Calculated properties

formula  system  functional  remark  computed bandgap energy (counting any defect levels) [eV]
Pca2₁ Hf$_{0.5}$Zr$_{0.5}$O$_2$ with 12.5% Ti on the cation sites  epitaxial constraint: polar phase (001), biaxial strain +2%, orientation of lowest energy for this phase, 1 SQS, Hf$_{14}$Zr$_{14}$Ti$_4$O$_{64}$  HSE06 on r²SCAN+rVV10 geometries  not checked against measurements  4.68